DFT results

monoclinic (P21/c) HfO2 with Mg on 3.12% of the cation sites, compensating vacancies on 1.56% of the O sites and uncompensated vacancies on 3.12% of the O sites, stress-free, one quasi-random Hf31MgO61 cell
functional: HSE06 hybrid DFT
remark: not checked against measurements
mean static permittivity (at fixed strain): 17.0
mean optical permittivity: 4.53
lowest principal static permittivity (at fixed strain): 14.4
middle principal static permittivity (at fixed strain): 17.5
highest principal static permittivity (at fixed strain): 19.0

P42/nmc tetragonal Hf0.5Zr0.5O2 containing 12.5% titanium on the metal sites, coherent with the (111) plane of the polar phase at -2% biaxial strain, in its own most stable orientation, one SQS supercell (Hf14Zr14Ti4O64)
functional: r2SCAN meta-GGA
remark: the same calculation in r2SCAN+rVV10 missed its lab check; the tetragonal cell is distorted, and is tetragonal only on average; linear only in small fields
mean static permittivity (at fixed strain): 39.0
static permittivity normal to the film (at fixed strain, with its fourfold axis at about 55° to the film's normal): 43.9
lowest principal static permittivity (at fixed strain): 19.3
middle principal static permittivity (at fixed strain): 41.1
highest principal static permittivity (at fixed strain): 56.5

cation–anion co-doped tetragonal HfO2 (P42/nmc) with La on 12.5% of cation sites and F on 6.25% of anion sites, fully relaxed Hf28La4O60F4 supercell, one special quasi-random structure
functional: r2SCAN meta-GGA
remark: the same calculation in r2SCAN+rVV10 missed its lab check; the tetragonal cell is distorted, and is tetragonal only on average
mean static permittivity (at fixed strain): 28.1
lowest principal static permittivity (at fixed strain): 26.4
middle principal static permittivity (at fixed strain): 27.8
highest principal static permittivity (at fixed strain): 30.1

rutile-phase TiO2 containing 1 Zn and 2 Sb in place of Ti atoms per 16 formula units, lowest-energy ordering among those sampled, stress-free, SG Fmm2, parent rutile axes with a ≤ b, single domain at 0 K under clamped (fixed-strain) conditions
functional: DFT-LDA
remark: the same calculation in r2SCAN+rVV10 missed its lab check; the rutile cell can't hold a distortion that may lower it; a very soft mode makes the permittivity uncertain along one axis; functionals disagree on whether it's polar; undoped rutile TiO2 comes out much too soft
mean static permittivity: 640
static permittivity along a: 730
static permittivity along b: 730
static permittivity along c: 463

HfO2 (polar orthorhombic Pca2₁) doped with Tb on 18.8% of the cation sublattice and charge-balanced by vacancies on 4.69% of O sites, fully relaxed Hf26Tb6O61 supercell, one special quasi-random structure
functional: r²SCAN+rVV10
remark: the polar phase is strongly distorted
mean static permittivity (at fixed strain): 24.1
static permittivity along the long axis a (at fixed strain): 21.4
static permittivity along b (at fixed strain): 24.1
static permittivity along the polar axis c (at fixed strain): 26.8

BaTiO3-based perovskite alloy with 3 Nd on the Ba sublattice and 3 Al on the Ti sublattice per 8 formula units, single-domain crystal at 0 K modeled by one zero-stress SQS, strain held fixed, space group P1, pseudocubic lattice constants a ≤ b ≤ c
functional: DFT-LDA
remark: the same calculation in r2SCAN+rVV10 missed its lab check; functionals disagree over twofold along one direction; the cell is polar, so this may be a frozen ferroelectric's response
mean static permittivity: 104
static permittivity along a: 53.2
static permittivity along b: 145
static permittivity along c: 113

rutile TiO2 with 1 Gd for Ti and 1 interstitial H in 16 formula units, lowest arrangement found, stress-free, space group P1, the ideal rutile cell's axes a ≤ b, single domain at 0 K and fixed strain
functional: r²SCAN+rVV10 with PBEsol's Born charges and ε∞
remark: this method missed its lab check; the rutile cell can't hold a distortion that may lower it; the cell is polar, so this may be a frozen ferroelectric's response; undoped rutile TiO2 comes out much too soft
mean static permittivity: 173
static permittivity along a: 137
static permittivity along b: 165
static permittivity along c: 218

tetragonal (P42/nmc) Hf0.75Zr0.25O2 with Si on 6.25% of the cation sites, stress-free, one quasi-random Hf23Zr7Si2O64 cell
functional: DFT-LDA
remark: the same calculation in r2SCAN+rVV10 missed its lab check; the tetragonal cell is distorted, and is tetragonal only on average; the cell is held, and may deform if free
mean static permittivity (at fixed strain): 38.6
lowest principal static permittivity (at fixed strain): 20.2
middle principal static permittivity (at fixed strain): 40.0
highest principal static permittivity (at fixed strain): 55.7

Ba-doped, O-deficient tetragonal HfO2 (P42/nmc) with Ba on 6.25% of cation sites and compensating vacancies on 3.12% of O sites, coherent with the (001) plane of the polar phase at -2% biaxial strain, in its own most stable orientation, one SQS supercell (Hf30Ba2O62)
functional: DFT-LDA
remark: the same calculation in r2SCAN+rVV10 missed its lab check; the tetragonal cell is distorted, and is tetragonal only on average
mean static permittivity (at fixed strain): 25.6
static permittivity normal to the film (at fixed strain, with its fourfold axis along the film's normal): 23.0
lowest principal static permittivity (at fixed strain): 21.9
middle principal static permittivity (at fixed strain): 26.4
highest principal static permittivity (at fixed strain): 28.6

polar orthorhombic (Pca21) HfO2 with Mg on 3.12% of the cation sites and Ta on 6.25% of the cation sites, stress-free, one quasi-random Hf29Ta2MgO64 cell
functional: r²SCAN+rVV10
mean static permittivity (at fixed strain): 21.4
static permittivity along the long axis a (at fixed strain): 19.1
static permittivity along b (at fixed strain): 23.4
static permittivity along the polar axis c (at fixed strain): 21.8

monoclinic ZrO2 (P21/c) alloyed with Ca and Ta at 6.25% and 12.5% of the metal sites, respectively, fully relaxed Zr26Ta4Ca2O64 supercell, one special quasi-random structure
functional: r2SCAN meta-GGA
mean static permittivity (at fixed strain): 20.8
lowest principal static permittivity (at fixed strain): 16.8
middle principal static permittivity (at fixed strain): 21.7
highest principal static permittivity (at fixed strain): 23.8

polar orthorhombic (Pca21) HfO2 with La on 6.25% of the cation sites and compensating vacancies on 1.56% of the O sites, (111) film at +3% biaxial strain, one quasi-random Hf30La2O63 cell
functional: DFT (PBEsol)
remark: not checked against measurements
mean static permittivity (at fixed strain): 30.8
static permittivity normal to the film (at fixed strain): 28.7
mean optical permittivity: 5.07
static permittivity along the long axis a (at fixed strain): 23.0
static permittivity along b (at fixed strain): 31.9
static permittivity along the polar axis c (at fixed strain): 37.6

polar orthorhombic (Pca21) ZrO2 with Sr on 6.25% of the cation sites and Ta on 12.5% of the cation sites, fully relaxed Zr26Ta4Sr2O64 supercell, one special quasi-random structure
functional: r2SCAN meta-GGA
mean static permittivity (at fixed strain): 30.3
static permittivity along the long axis a (at fixed strain): 22.8
static permittivity along b (at fixed strain): 34.4
static permittivity along the polar axis c (at fixed strain): 33.6

monoclinic HfO2 (P21/c) alloyed with Ga and V at 9.38% and 9.38% of the metal sites, respectively, fully relaxed Hf26Ga3V3O64 supercell, one special quasi-random structure
functional: DFT-LDA
mean static permittivity (at fixed strain): 21.2
lowest principal static permittivity (at fixed strain): 16.2
middle principal static permittivity (at fixed strain): 22.6
highest principal static permittivity (at fixed strain): 24.7

tetragonal (P42/nmc) HfO2 with La on 12.5% of the cation sites and compensating vacancies on 3.12% of the O sites, with the dopants filling adjacent cation planes in turn, normal to the polar phase's a axis, stress-free, Hf28La4O62 cell
functional: DFT (PBEsol)
remark: the same calculation in r2SCAN+rVV10 missed its lab check; the tetragonal cell is distorted, and is tetragonal only on average; linear only in small fields
mean static permittivity (at fixed strain): 32.1
lowest principal static permittivity (at fixed strain): 27.7
middle principal static permittivity (at fixed strain): 30.2
highest principal static permittivity (at fixed strain): 38.3

monoclinic Hf0.5Zr0.5O2 (P21/c) alloyed with Mg and Ta at 3.12% and 6.25% of the metal sites, respectively, fully relaxed Zr15Hf14Ta2MgO64 supercell, one special quasi-random structure
functional: HSE06 hybrid DFT
mean static permittivity (at fixed strain): 18.6
lowest principal static permittivity (at fixed strain): 15.6
middle principal static permittivity (at fixed strain): 19.2
highest principal static permittivity (at fixed strain): 21.0

polar orthorhombic (Pca21) ZrO2 with Zn on 6.25% of the cation sites and W on 6.25% of the cation sites, fully relaxed Zr28Zn2W2O64 supercell, one special quasi-random structure
functional: HSE06 hybrid DFT
mean static permittivity (at fixed strain): 27.7
static permittivity along the long axis a (at fixed strain): 21.4
static permittivity along b (at fixed strain): 29.4
static permittivity along the polar axis c (at fixed strain): 32.2

polar orthorhombic (Pca21) Hf0.5Zr0.5O2 with Si on 3.12% of the cation sites and Ce on 3.12% of the cation sites, stress-free, one quasi-random Hf15Zr15SiCeO64 cell
functional: DFT (PBEsol)
mean static permittivity (at fixed strain): 24.9
static permittivity along the long axis a (at fixed strain): 21.8
static permittivity along b (at fixed strain): 26.7
static permittivity along the polar axis c (at fixed strain): 26.2

perovskite BaZrO3 supercell of 8 formula units with 1 Zr replaced by Al and another 1 by Ta, lowest-energy configuration located, stress-free, space-group symmetry P4/m, a_pc ≤ b_pc ≤ c_pc, clamped single domain at 0 K
functional: DFT-LDA
remark: the same calculation in r2SCAN+rVV10 missed its lab check; its symmetry isn't settled
mean static permittivity: 57.6
static permittivity along a: 57.5
static permittivity along b: 57.5
static permittivity along c: 57.8

perovskite BaTiO3 with 2 K for Ba and 1 O vacancy in 8 formula units, lowest arrangement found, stress-free, space group Cm, pseudocubic axes a ≤ b ≤ c, single domain at 0 K and fixed strain
functional: r²SCAN+rVV10 with PBEsol's Born charges and ε∞
remark: this method missed its lab check; the cell is polar, so this may be a frozen ferroelectric's response
mean static permittivity: 41.9
static permittivity along a: 50.4
static permittivity along b: 50.4
static permittivity along c: 24.8

BaTiO3 (perovskite), (001) film clamped to the lattice of LaNiO3, space group P4mm, pseudocubic axes a ≤ b, single domain at 0 K and fixed strain
functional: DFT-LDA
remark: the same calculation in r2SCAN+rVV10 missed its lab check; the cell is polar, so this may be a frozen ferroelectric's response
mean static permittivity: 32.0
static permittivity normal to the film: 17.2
static permittivity along a: 39.4
static permittivity along b: 39.4
static permittivity along c: 17.2

SrTiO3–SrZrO3 perovskite superlattice with (001) orientation, 2 and 2 cation planes in turn, stress-free, space group Pmc21, pseudocubic axes a ≤ b, single domain at 0 K and fixed strain
functional: r²SCAN+rVV10 with PBEsol's Born charges and ε∞
remark: this method missed its lab check; the cell is polar, so this may be a frozen ferroelectric's response; omits the quantum motion that keeps real SrTiO3 non-polar
mean static permittivity: 40.5
static permittivity normal to the layers: 49.8
static permittivity along a: 35.8
static permittivity along b: 35.8
static permittivity along c: 49.8

tetragonal (P42/nmc) ZrO2 co-doped with 6.25 at.% Sr and 12.5 at.% Nb (cation basis), fully relaxed Zr26Nb4Sr2O64 supercell, one special quasi-random structure
functional: DFT (PBEsol)
remark: the same calculation in r2SCAN+rVV10 missed its lab check; the tetragonal cell is distorted, and is tetragonal only on average; linear only in small fields
mean static permittivity (at fixed strain): 36.2
lowest principal static permittivity (at fixed strain): 20.9
middle principal static permittivity (at fixed strain): 40.6
highest principal static permittivity (at fixed strain): 47.1

Hf0.25Zr0.75O2 (polar orthorhombic Pca2₁) doped with Al on 6.25% of the cation sublattice and charge-balanced by vacancies on 1.56% of O sites, fully relaxed Zr23Hf7Al2O63 supercell, one special quasi-random structure
functional: DFT (PBEsol)
mean static permittivity (at fixed strain): 29.2
static permittivity along the long axis a (at fixed strain): 22.0
static permittivity along b (at fixed strain): 28.8
static permittivity along the polar axis c (at fixed strain): 36.9